Calculated properties

the (001) tetragonal Rb2UO4 surface (I4/mmm) (top layer Rb, then O) was studied in r²SCAN, where its γ_surf equals 0.17 J/m^2. The (0001) surface of SrMn(CO3)2 (R-3) (ending in half a plane of Mn over CO3, from the bulk band edges) was studied in HSE, where its electron affinity equals -0.11 eV. Sb on Te's site in InGeTe3 (R-3) was studied in r2SCAN+rVV10 with HSE06 band edges, where its (−1/+1) thermodynamic transition level above the valence band edge equals 0.60 eV and its (−1/+1) thermodynamic transition level below the conduction band edge equals 0.54 eV. Within PBE0, the Ti_Si-P_Si associate in β-Si3N4 (P63/m) (remark: some electrons of P_Si–Ti_Si(-4) may be the host's own; P_Si–Ti_Si(-4) may not be converged; some electrons of P_Si(-3) may be the host's own) is found to have a binding energy of the complex (P_Si′′′ + Ti_Si′ ⇌ (P_Si-Ti_Si)′′′′, energy cost of separating the pair) of -0.91 eV.